Calculated properties

Within r2SCAN+D3(BJ), Hf2TiS5Se [Cm] is found to have a lowest optical phonon at the zone centre (negative if imaginary) of 40.78 cm⁻¹.